Within DFT (r2SCAN), LaTaNbIr2 in I-4m2 is found to have a stiffness matrix element C11 of 257 GPa, a stiffness matrix element C12 of 130 GPa, a stiffness matrix element C13 of 116 GPa, a stiffness matrix element C33 of 196 GPa, a stiffness matrix element C44 of 49.9 GPa and a stiffness matrix element C66 of 69.6 GPa.